Compound  Case  Functional  Remark  Result
the aqueous cleavage of the Zr-N bond of ZrF3-NHZr(OH)3 (a cluster model of the oxidised surface of a nitride of Zr) by OH⁻  3 further explicit waters, etchant at 1 mol/L, hydrolysis  PBE0-D3(BJ)/SMD//B3LYP-D4  this method missed its lab check; includes the metal's uptake of water; the metal may hold too few waters; forms with a further bridge, which can be much lower, were left out  Gibbs energy of the reactant complex relative to the separated reactants (25 °C) -165.9 kJ/mol; Gibbs energy of the transition state relative to the separated reactants (Zr-N breaks, 25 °C) -126.8 kJ/mol; Gibbs energy of the product complex relative to the separated reactants (25 °C) -222.7 kJ/mol
brookite TiO2:Sn (6 Sn_Ti in 8 f.u.)  one quasi-random cell, stress-free, space group Pc  r2SCAN+rVV10  not checked against measurements; the brookite cell's phonons weren't tested  shortest lattice constant 5.399 Å; middle lattice constant 5.646 Å; longest lattice constant 9.525 Å; volume per formula unit 36.29 Å³; largest displacement from an ideal site 0.14 Å
Ti- and O-deficient SrTiO3 perovskite (1 V_Ti and 2 V_O in 8 formula units)  lowest arrangement found, stress-free, space group P1  LDA  not checked against measurements  calculated band gap 1.69 eV
amorphous In-Ga-Zn-O (In:Ga:Zn = 1:1:4)  Zn atom (bonded to 4 O; 2.42 Å from the defect) at interstitial H (charge +1; as a hydroxyl; nearest metals Zn at 2.3 Å, Zn at 2.4 Å, Zn at 2.5 Å, Zn at 2.6 Å and In at 2.7 Å)  r2SCAN  not checked against measurements; a learned potential made the glass; without the cell's charged background, about 0.2 eV higher per unit of positive charge; with the core hole its sign may differ  initial-state Zn 1s binding-energy shift (relative to its element's mean in the defect-free film) 0.05 eV; initial-state Zn 1s binding-energy shift (relative to the same atom without the defect) 0.45 eV
amorphous gallium-zinc oxide (1:2 Ga:Zn)  O atom (bonded to 4 Zn; 3.17 Å from the defect) at an O vacancy (charge +2; the missing O was bonded to 1 Ga and 3 Zn; nearest metals Ga at 2.1 Å, Zn at 2.2 Å, Zn at 2.4 Å, Zn at 3.1 Å and Zn at 3.1 Å)  LAK on r2SCAN geometries  such values missed their lab check; a learned potential made the glass  quadrupole coupling C_Q of ¹⁷O 1.89 MHz
reaction Ni(CO)* → Ni* + CO* on Ni-terminated δ-Ni2Si(100) (axes b < a < c)  -  RPBE//rev-vdW-DF2  -  activation barrier from the adsorbed reactant 0.52 eV
gas-phase ligand-exchange reaction RhCl(CO)2 + Si2H6 → RhH(CO)2 + SiH3SiH2Cl  -  PW6B95-D3(BJ) on a saddle from the learned potential OrbMol-v2  not checked against measurements; DFT didn't confirm this saddle  transition-state electronic energy relative to the separated reactants (singlet path, step 1 of 2) -76.4 kJ/mol
clean molybdenum (110) surface  reaction Hf(NMe2)4 → Hf(NMe2)3* + NMe2* (Hf(NMe2)4 = tetrakis(dimethylamido)hafnium) at a full inhibitor layer of butanal (bound by butanal → C4H7O* + ½ H2; 5.9 per nm²), less one molecule per cell,, 1.54 nm² cell, gas at 10 Pa  transition-state theory on optB88-vdW//r2SCAN+rVV10  not checked against measurements; from a constrained structure, not a true saddle; with estimated vibrations  log10 of the rate constant of the reaction from the adsorbed state in s⁻¹ (250 °C) -39.8